Simulation summary

Q: What does r²SCAN give for an extra Sn atom in amorphous Ta2O5 (mean over cells' lowest sites) (remark: not checked against measurements; a learned potential made the glass)?
A: The E(4+/2+) - E_VBM is 1.58 eV.

Q: What does DD-PBE0 on HSE06 geometries give for Te at a substitutional site adjacent to interstitial F in diamond cubic elemental silicon [Fd-3m, no. 227] (charge 0, spin 1/2, about C3v symmetry, nucleus: Si with 4 Si at 2.35 to 2.36 Å, 3.68 Å from the atom with the most spin, mean of 6 alike) (remark: the cell is far too small for this state; sensitive to the k-mesh; the isotropic part lacks core polarization)?
A: The ²⁹Si Fermi contact term is -12.3 MHz and the anisotropic HF interaction constant b for ²⁹Si (defined by A∥ = a + 2b) is -0.55 MHz.

Task: estimate the r2SCAN+rVV10//rev-vdW-DF2 result for the transfer of one hydrogen atom from SiHCl3* to the surface, leaving SiCl3*, on CoSi(100) (Co/Si-terminated, 3.4 preadsorbed CO/nm²) (lateral cell area: 1.17 nm²) (remark: the same calculation in rev-vdW-DF2 missed its lab check on clean surfaces' barriers; an adsorbed state may be short-lived; an earlier saddle may be higher; the slab's lower magnetic state isn't used).
Answer: transition-state energy relative to the adsorbed reactant 0.52 eV

Task: estimate the DD-PBE0 on HSE06 geometries result for a Sc atom occupying a Mg lattice site adjacent to interstitial H in magnesium monoxide (MgO) [Fm-3m, no. 225] (charge +1, spin 1/2, about C3v symmetry, nucleus: Sc with 1 H at 1.93 Å and 6 O at 2.11 to 2.13 Å, part of the defect, 1.93 Å from the atom with the most spin) (remark: not checked against measurements; this charge is never the stable one).
Answer: eQV_zz/h at the ⁴⁵Sc nucleus 3.73 MHz